First-principles data

compound & space group & system & method & remark & result & experimental value \\
\hline
polar orthorhombic ZrO2 (space group 29) with cation-site Sr at 3.12% and compensating O vacancies on 1.56% of the O sublattice & - & (111) film at 0% biaxial strain, one quasi-random Zr31SrO63 cell & r2SCAN+rVV10 & not checked against measurements & a-axis lattice constant 5.281 Å; lattice parameter b 5.066 Å; unit-cell edge c 5.105 Å & - \\
polar orthorhombic Hf0.5Zr0.5O2 (space group 29) with cation-site Ba at 6.25% and compensating O vacancies on 3.12% of the O sublattice & - & (001) film at -2% biaxial strain, one quasi-random Hf15Zr15Ba2O62 cell & r2SCAN+rVV10 & not checked against measurements & a-axis lattice constant 5.191 Å; lattice parameter b 4.934 Å; unit-cell edge c 5.190 Å & - \\
perovskite SrHfO3 with 1 Al for Hf and 1 F for O in 8 formula units & - & lowest arrangement found, stress-free, space group P1, pseudocubic axes a ≤ b ≤ c & r2SCAN+rVV10 & not checked against measurements & a-axis lattice constant 4.039 Å; b 4.041 Å; cell parameter along the c axis 4.057 Å; formula unit volume Vfu 66.21 Å^3; mean bridging-anion bond angle between neighbouring octahedra 160.1 deg; maximum absolute deviation of the lattice angles α, β, γ from 90° 0.1 deg & - \\
wurtzite GaN doped with 16.7% In on the cation sites & - & (0001) film at -3% biaxial strain, one quasi-random Ga40In8N48 cell & DFT-LDA & not checked against measurements & a-axis lattice constant 3.114 Å; unit-cell edge c 5.313 Å & - \\
rock salt Al0.75Sc0.25N with Ga on 16.7% of the cation sites & - & stress-free, one quasi-random Al28Sc12Ga8N48 cell & r²SCAN & - & a-axis lattice constant 4.203 Å & - \\
layered hexagonal (held flat) GaN with compensating vacancies on 2.08% of the cation sites and compensating vacancies on 2.08% of the N sites & - & stress-free, Ga47N47 cell & r2SCAN+rVV10 & - & a-axis lattice constant 3.310 Å; unit-cell edge c 4.682 Å & - \\
layered hexagonal (held flat) Al0.67Sc0.33N with Si on 6.25% of the cation sites and compensating vacancies on 2.08% of the cation sites & - & stress-free, one quasi-random Al28Sc16Si3N48 cell & r2SCAN+rVV10 & not checked against measurements & a-axis lattice constant 3.411 Å; unit-cell edge c 4.301 Å & - \\
oxygen-deficient Ga-doped rutile TiO2 (2 Ti-site Ga and 1 O vacancy in 8 f.u.) & - & lowest arrangement found, (110) film at -2% biaxial strain, space group Cm, the ideal rutile cell's axes a ≤ b & DFT-LDA & not checked against measurements; for one orientation of the dopants & a-axis lattice constant 4.541 Å; b 4.541 Å; cell parameter along the c axis 2.887 Å; formula unit volume Vfu 29.70 Å^3; maximum absolute deviation of the lattice angles α, β, γ from 90° 3.8 deg & - \\
polar orthorhombic Hf0.25Zr0.75O2 (space group 29) with cation-site Sr at 3.12% and compensating O vacancies on 1.56% of the O sublattice & - & stress-free, one quasi-random Zr24Hf7SrO63 cell & HSE & not checked against measurements & a-axis lattice constant 5.274 Å; lattice parameter b 5.058 Å; unit-cell edge c 5.102 Å & - \\
TiO2 in the rutile structure with Ti partially replaced by In and Ta (4 and 4, respectively, in 8 formula units) & - & lowest arrangement found, stress-free, space group P-421m, the ideal rutile cell's axes a ≤ b & DFT-LDA & not checked against measurements & a-axis lattice constant 4.750 Å; b 4.750 Å; cell parameter along the c axis 3.193 Å; formula unit volume Vfu 36.02 Å^3 & - \\
Hf3Ge2 & P4/mbm & - & r²SCAN & - & cell parameter a 7.117 Å; unit-cell edge length c 3.701 Å & a = 7.06, c = 3.72 Å (U3Si2 type) \\
Be/O co-substituted zinc-blende Al0.67Sc0.33N with cation-site Be and anion-site O fractions of 2.08% and 2.08% respectively & - & stress-free, one quasi-random Al31Sc16BeN47O cell & r2SCAN+rVV10 & not checked against measurements & a-axis lattice constant 4.525 Å & - \\
wurtzite Al0.67Sc0.33N doped with 16.7% Ga on the cation sites & - & (0001) film at -2% biaxial strain, one quasi-random Al24Sc16Ga8N48 cell & r²SCAN & not checked against measurements & a-axis lattice constant 3.207 Å; unit-cell edge c 5.177 Å & - \\
cubic Sr & Im-3m, no. 229 & - & r²SCAN & - & cell parameter a 4.817 Å & a = 4.84 Å (γ, bcc, above 605 C) \\
(110)-stacked superlattice of perovskite-structured SrTiO3 and BaZrO3 & - & 1 and 1 cation planes in turn, stress-free, space group Fmm2, pseudocubic axes a ≤ b & r2SCAN+rVV10 & not checked against measurements & a-axis lattice constant 4.033 Å; b 4.033 Å; cell parameter along the c axis 4.132 Å; formula unit volume Vfu 67.21 Å^3; mean bridging-anion bond angle between neighbouring octahedra 170.0 deg; maximum absolute deviation of the lattice angles α, β, γ from 90° 0.1 deg & - \\
Si-doped polar orthorhombic ZrO2 (Pca2₁) with Si on 6.25% of cation sites & - & (111) film at 0% biaxial strain, one quasi-random Zr30Si2O64 cell & r²SCAN & not checked against measurements & a-axis lattice constant 5.310 Å; lattice parameter b 5.064 Å; unit-cell edge c 5.070 Å & - \\
Zr-substituted perovskite SrTiO3 (1 Zr on Ti sites per 4 formula units) & - & (001) film at -1% biaxial strain, space group P1, pseudocubic axes a ≤ b & r2SCAN+rVV10 & not checked against measurements; for one orientation of the dopants & a-axis lattice constant 3.913 Å; b 3.913 Å; cell parameter along the c axis 4.014 Å; formula unit volume Vfu 61.48 Å^3; mean bridging-anion bond angle between neighbouring octahedra 169.3 deg & - \\
polar orthorhombic (Pca21) HfO2 with Y on 3.12% of the cation sites and Nb on 3.12% of the cation sites & - & stress-free, one quasi-random Hf30YNbO64 cell & GGA-PBEsol & not checked against measurements & a-axis lattice constant 5.233 Å; lattice parameter b 5.023 Å; unit-cell edge c 5.048 Å & - \\
orthorhombic BaZn5 & Cmcm, no. 63 & axes c < b < a & r²SCAN & - & cell parameter a 10.781 Å; b 8.297 Å; unit-cell edge length c 5.269 Å & - \\
wurtzite Al0.75Sc0.25N doped with 2.08% Lu on the cation sites & - & stress-free, one quasi-random Al35Sc12LuN48 cell & DFT-LDA & not checked against measurements & a-axis lattice constant 3.213 Å; unit-cell edge c 4.954 Å & - \\
layered hexagonal Al0.67Sc0.33N (layers constrained to be planar) doped with 12.5% Mg on the cation sublattice and charge-compensated by 4.17% vacancies on the N sublattice & - & stress-free, one quasi-random Al26Sc16Mg6N46 cell & DFT-LDA & not checked against measurements & a-axis lattice constant 3.453 Å; unit-cell edge c 4.245 Å & - \\
oxygen-deficient Mg-doped rutile TiO2 (1 Ti-site Mg and 1 O vacancy in 8 f.u.) & - & lowest arrangement found, (101) film clamped to the lattice of IrO2, space group P1, the ideal rutile cell's axes & DFT-LDA & not checked against measurements; for one orientation of the dopants & a-axis lattice constant 4.603 Å; b 4.440 Å; cell parameter along the c axis 2.964 Å; formula unit volume Vfu 30.28 Å^3; maximum absolute deviation of the lattice angles α, β, γ from 90° 1.4 deg & - \\
anatase-type TiO2 with Ti-site co-doping by 2 In and 1 W per 8 formula units & - & lowest arrangement found, stress-free, space group P1, the ideal anatase cell's axes a ≤ b & r2SCAN+rVV10 & not checked against measurements & a-axis lattice constant 3.837 Å; b 3.848 Å; cell parameter along the c axis 9.966 Å; formula unit volume Vfu 36.78 Å^3; maximum absolute deviation of the lattice angles α, β, γ from 90° 0.5 deg & - \\
polar orthorhombic HfO2 (space group Pca2_1) with 6.25% of the cations replaced by La and 6.25% by Nb & - & (001) film at -2% biaxial strain, one quasi-random Hf28La2Nb2O64 cell & DFT-LDA & not checked against measurements & a-axis lattice constant 5.099 Å; lattice parameter b 4.917 Å; unit-cell edge c 5.112 Å & - \\
random bcc W0.833Re0.167 alloy & - & - & r²SCAN & - & lattice parameter (a) 3.156 Å; average Re-Re bond length 2.762 Å; ⟨r_Re-W⟩, mean bond length 2.729 Å; average W-W bond length 2.734 Å & - \\
tetragonal Nb3Be2 & P4/mbm, no. 127 & - & r²SCAN & - & cell parameter a 6.5087 Å; unit-cell edge length c 3.3628 Å & a = 6.49, c = 3.35 Å (D5a) \\
gallium-doped AlN, rocksalt phase, doping level 83.3% of cation sites & - & stress-free, one quasi-random Ga40Al8N48 cell & DFT-LDA & - & a-axis lattice constant 4.156 Å & - \\
cubic CaF2 & Fm-3m, no. 225 & fluorite-type structure & RPBE & - & cell parameter a 5.608 Å & a = 5.46 Å (host lattice for dilute Eu2+ doping) \\
rutile-based superlattice of TiO2 and GeO2 layered parallel to the (100) plane & - & 3 and 3 cation planes in turn, stress-free, space group P2/m, the ideal rutile cell's axes & DFT-LDA & not checked against measurements & a-axis lattice constant 4.483 Å; b 4.463 Å; cell parameter along the c axis 2.888 Å; formula unit volume Vfu 28.89 Å^3; maximum absolute deviation of the lattice angles α, β, γ from 90° 0.1 deg & - \\
layered hexagonal GaN, held flat, with Ti substituted on 12.5% of cation sites and 4.17% of cation sites left vacant for charge compensation & - & stress-free, one quasi-random Ga40Ti6N48 cell & DFT-LDA & not checked against measurements & a-axis lattice constant 3.299 Å; unit-cell edge c 4.572 Å & - \\
gallium-doped AlN, rocksalt phase, doping level 33.3% of cation sites & - & stress-free, one quasi-random Al32Ga16N48 cell & r2SCAN+rVV10 & - & a-axis lattice constant 4.097 Å & - \\
ZB Al0.83Sc0.17N containing 16.7% yttrium (cation basis) & - & stress-free, one quasi-random Al32Sc8Y8N48 cell & r²SCAN & not checked against measurements & a-axis lattice constant 4.600 Å & - \\